When gaseous BaO⁺ (doublet, cation of: barium monoxide) is calculated with ωB97X-D3(BJ), the Hirshfeld charge q(Ba) is 1.38 e, the Hirshfeld charge q(O) is -0.38 e, the Hirshfeld N$_α$ − N$_β$ for the Ba atom is 0.14 and the Hirshfeld N$_α$ − N$_β$ for the O atom is 0.86.
We ran LAK on r2SCAN geometries on a Zn atom (bonded to 4 O at 1.92 to 2.01 Å) in non-crystalline InGaZnO$_4$ (defect-free quenched configuration #4) (remark: such values missed their lab check; a learned potential made the glass; the sign means little, as η is near 1) and found that its C_Q(⁶⁷Zn) is -18.7 MHz.
When an In atom (with a share of the trapped electrons; neighbours O at 2.04, 2.06, 2.17 and 2.36 Å; nearest metal Ga at 2.66 Å; 1.77 Å from the defect) at an O vacancy (charge 0; the missing O was bonded to 3 In and 1 Ga; nearest metals Ga at 1.6 Å, In at 1.8 Å, In at 2.4 Å, In at 2.7 Å and In at 3.4 Å) in amorphous In-Ga-Zn oxide (In:Ga:Zn = 3:1:1) is calculated with LAK on r2SCAN geometries (remark: such values missed their lab check, which had only other elements; a learned potential made the glass), the C_Q (e²qQ/h) of ¹¹⁵In is -225 MHz and the asymmetry parameter of the nuclear quadrupole interaction is 0.61.
We ran ωB97M-V/SMD//B3LYP-D4 on the first intermediate in the aqueous cleavage of the Si-N bond of Si(NHSiH3)2F-NHSiH3 (a cluster model of silicon nitride) by water (helped by NH4⁺) (3 further explicit waters, etchant at 1 mol/L, associative path; at this point: adduct) and found that its Wiberg index of the scissile Si–N bond to the leaving group is 0.70, its intrinsic atomic orbital partial charge on the central silicon atom is 1.77 e, its IAO charge on the leaving N is -1.17 e and its bond order (Wiberg) of the new Si–O linkage is 0.40.
When Ti on the Hf site in monoclinic HfO$_2$ (charge -1, spin 1/2, about C1 symmetry, nucleus: O with 1 Ti at 2.03 Å and 2 Hf at 2.03 to 2.09 Å, 2.03 Å from the atom with the most spin) is calculated with r2SCAN on HSE06 geometries (remark: in a test radical the isotropic part was over 25% off the all-electron value), the isotropic ¹⁷O HFCC is 2.50 MHz and the uniaxial hyperfine constant b of the oxygen-17 nucleus (A∥ = a + 2b) is -1.87 MHz.
When the Ge–P complex (Ge$_{\mathrm{Si}}$–P$_{\mathrm{Si}}$) in β-Si$_3$N$_4$ (charge +1, atom: N with 1 P at 1.64 Å, 1 Si at 1.77 Å and 1 Ge at 1.88 Å, 1.6 Å from the defect) is calculated with HSE06 ΔSCF on r2SCAN geometries (remark: such values missed their lab check), the N 1s binding energy shift with respect to the corresponding site in the pristine bulk is 1.34 eV and the N 1s XPS chemical shift vs. the mean of all nitrogen sites in the defect-free crystal is 1.44 eV.
We ran DFT-r2SCAN on a Zn atom (neighbours O at 1.91, 1.95, 2.05 and 2.09 Å; nearest metal Ga at 2.85 Å; 5.24 Å from the defect) at an O vacancy holding one H (charge 0; as H on metal; the missing O was bonded to 2 Ga and 1 Zn; nearest metals Ga at 1.7 Å, Ga at 2.1 Å, Zn at 2.2 Å, Ga at 3.1 Å and Ga at 3.3 Å) in amorphous Ga-Zn oxide (Ga:Zn = 2:1) (remark: not checked against measurements; a learned potential made the glass; it may ionize in a larger cell; the isotropic part lacks core polarization; this form is never the stable one in HSE06) and found that its zinc-67 isotropic hyperfine constant is 18.9 MHz, its ⁶⁷Zn hyperfine tensor eigenvalue closest to zero is 17.9 MHz, its ⁶⁷Zn hyperfine coupling A$_{yy}$ (intermediate-magnitude principal value) is 18.3 MHz and its largest-magnitude principal component of the zinc-67 hyperfine interaction is 20.5 MHz.
When Mg-doped InP (F-43m, 6.25% of In sites substituted, 1.2×10²¹ cm⁻³) (periodic impurity array (q = 0), undoped r2SCAN+rVV10 latt. params., w/o SOC) is calculated with HSE06 on r2SCAN geometries (remark: this method missed its lab check), the band-filling shift of the absorption edge for as many holes in the rigid bands of the dopant-free host is 0.536 eV, the rigid-band m*$_{opt}$ of the dopant-free host at matched hole concentration is 0.522 m₀ and the unscreened plasma frequency ħω_p (rigid-band model of the undoped host, same hole density) is 1.80 eV.
When a 5-layer stack of WSe2 in AbA CaC BcB CbC BaB stacking (sites labeled bottom to top, uppercase for anions and lowercase for cations) is calculated with r2SCAN+rVV10 (remark: not checked against measurements), the interlayer binding energy per unit area per interface is 22.04 meV Å⁻², the electrostatic potential offset between vacuum plateaus (top minus bottom) is 48.9 mV and the out-of-plane 2D polarization (positive upward) is 0.433 pC/m.
We ran transition-state theory on r2SCAN+rVV10 on dicarbonyl(cyclopentadienyl)cobalt adsorbed on a full inhibitor layer of butanethiol (bound by BuSH → C4H9S* + ½ H2; 5.7 per nm²), less one molecule per cell, on bare (0001) face of ruthenium (1.57 nm² supercell, gas pressure 10 Pa) (remark: not checked against measurements; it binds more strongly between the inhibitors; rates may be too high at low temperature; with estimated vibrations) and found that its common logarithm of the fraction of sites occupied by the intact molecule at equilibrium at 250 °C, disregarding reactions is -7.8.
When solid C8H18Br4Si2 (SMILES CC(C)(C)[Si](Br)(Br)[Si](Br)(Br)C(C)(C)C) (crystal of discrete molecules packed in P$\bar{1}$, 1 f.u. in the primitive cell) is calculated with PBE0-D4//rev-vdW-DF2 (remark: the same calculation in rev-vdW-DF2 missed its lab check on differences between like compounds), the static energy of sublimation ΔE$_{sub}$, phonons and molecular vibrations excluded is 93.5 kJ mol⁻¹, the ΔH$_{subl}$ at T = 298 K is 89.7 kJ mol⁻¹ and the D4 vdW part of the vibrationless sublimation energy is 106.1 kJ mol⁻¹.
When the reaction Mo(NMe2)4 → C8H23MoN4* + H* (by C-H scission; Mo(NMe2)4 = tetrakis(dimethylamido)molybdenum) on bare (110) face of tungsten (1.13 nm² supercell, gas pressure 10 Pa) is calculated with transition-state theory on rev-vdW-DF2//r2SCAN+rVV10 (remark: this method missed its lab check on sticking probabilities; a lower, reacted state exists; other bonds change too; with estimated vibrations), the log10 of the backward rate constant (s⁻¹) at 250 °C is -3.3 and the base-10 logarithm of the reactive sticking coefficient, 250 °C is 0.0.
We ran B2GP-PLYP-D3(BJ)//ωB97X-D3(BJ) on the gas-phase dissociative electron attachment e⁻ + NHtBu → (CH3)2CNH + CH3⁻ (parent molecule: tert-butylaminyl radical) (remark: not checked against measurements) and found that its 0 K thermochemical threshold energy is 0.56 eV.
We ran rev-vdW-DF2 on a stack of MoSe2, MoSe2 and WSe2 (bottom to top) in AbA BaB CbC stacking (atomic planes listed from the bottom, A/B/C for anions, layers strained to share one in-plane unit cell) (remark: not checked against measurements) and found that its a is 3.296 Å, its interlayer binding energy per unit area per interface is 22.78 meV Å⁻², its electrostatic potential offset between vacuum plateaus (top minus bottom) is 94.7 mV and its out-of-plane 2D polarization (positive upward) is 0.838 pC/m.
When the gas-phase metathesis of In(CH$_3$)$_3$ with SiH$_3$N(CH$_3$)$_2$ to form In(N(CH$_3$)$_2$)(CH$_3$)$_2$ and SiH$_3$CH$_3$ is calculated with r2SCAN-D4//ωB97X-D3(BJ) (remark: not checked against measurements), the ΔH$_{rxn}$ at 298 K is -1.4 kJ mol⁻¹.
We ran HISS on Ru on the Al site in corundum (Al$_2$O$_3$) (total spin moment of 2 μB in the +1 charge state and 1 μB in the 0 charge state) (remark: this method missed its lab check) and found that its E(+1/0) - E$_{VBM}$ is 3.12 eV and its E$_{CBM}$ - E(+1/0) is 6.32 eV.
We ran LDA on r2SCAN+rVV10 geometries on a free-standing (001) slab of polar orthorhombic (Pca21) ZrO$_2$ with 6 cation layers (polar axis along c, 1×2 supercell, 1 O²⁻ transferred from the negative to the positive surface per 53 Å²) (remark: not checked against measurements) and found that its specific surface energy (mean of both faces) is 2.05 J/m², its E − E(bulk monoclinic P21/c) is 609.0 meV per cation, its E$_{rel}$ of the parent crystal (reference: bulk monoclinic P21/c) is 40.1 meV per cation and its vacuum level offset ΔE$_{vac}$ (positive polar face minus negative polar face) is -0.58 eV.
When the short-circuited Pt/BaTiO$_3$/Pt heterostructure (tetragonal P4mm film, all layers (001)-oriented) (17 cation planes with TiO$_2$ outermost, ε$_{biaxial}$ = -1%, Pt in the fcc structure strained to the film's in-plane cell, sharp-interface monodomain model) is calculated with r2SCAN+rVV10 (remark: not checked against measurements; carriers spilled into the film in r2SCAN+rVV10, so barriers and fields reflect a pinned band edge, not the interface), the polarization perpendicular to the film for the geometry of its central layers, taken at zero electric field is 33.0 μC/cm2.
We ran DFT (LDA) on In-doped layered hexagonal Al$_{0.67}$Sc$_{0.33}$N (16.7% of cation sites, layers held flat) (σ = 0, single SQS configuration, Al$_{24}$Sc$_{16}$In$_8$N$_{48}$) (remark: not checked against measurements) and found that its a-axis length is 3.475 Å and its unit-cell parameter c is 4.367 Å.
We ran rev-vdW-DF2 on Hf(NMe2)4 adsorbed on bare NiAl(110) (intact molecule, surface coverage 1.08 nm^-2) and found that its shortest adsorbate–surface Hf–Ni distance is 2.70 Å.
We ran PBEsol ΔSCF on r2SCAN+rVV10 geometries on a C atom (bonded to H, 2 C and Ru; one of 7 alike) of intact adsorbed Ru(EtCp)2 on (2×2)-O_fcc/Ir(111) at θ_O = 0.25 (at a coverage of 0.98/nm²) (remark: its lab check passed, but had no case like this; partly dissociated, with a bond stretched by over 18%; the hole is probably overscreened in this small cell) and found that its binding energy E$_b$ of the carbon 1s level with respect to the Fermi energy after calibration to one experimental line is 285.07 eV.
We ran DFT-PBEsol on rutile TiO2 with 1 Pb for Ti and 2 Ta for Ti in 8 formula units (lowest arrangement found, stress-free, space group Cm, the ideal rutile cell's axes a ≤ b) (remark: the same calculation in PBEsol on the r2SCAN+rVV10 structure missed its lab check) and found that its optical dielectric constant along the a axis is 5.45, its clamped-ion permittivity along the b axis is 5.45 and its c-axis electronic dielectric constant is 6.71.
We ran HSE06//r2SCAN+rVV10 on the removal of one surface atom as GeBr(g) on initially bare Si0.5Ge0.5(100), with buckled dimers (p(2×2)), after adsorbing 9.8 Br per nm² (A = 1.23 nm² per surface cell) (remark: not checked against measurements; a rebuilt layer, which a real surface needn't reach; an upper bound; one random arrangement of the alloy) and found that its lowest-energy removal cost among the sites examined, any ligands taken off the surface is 3.52 eV.
We ran DFT-HSE06 on an O vacancy holding one H (charge 0; as H on metal; the missing O was bonded to 1 In and 2 Ga; nearest metals Ga at 1.6 Å, Ga at 1.9 Å, In at 2.5 Å, Zn at 3.3 Å and In at 3.5 Å) in amorphous multicomponent oxide with In, Ga and Zn cations in a mole ratio of 1:3:2 (remark: not checked against measurements; a learned potential made the glass; it may ionize in a larger cell) and found that its E$_q$ − ½(E_(q−1) + E_(q+1)) (> 0: charge state q never stable) is 0.87 eV.